First-principles data

| Crystal | Symmetry | Theory | Computed smallest direct gap [eV] |
|---|---|---|---|
| AlGa2N4Sc | I-4, #82 | r²SCAN-L | 3.285 |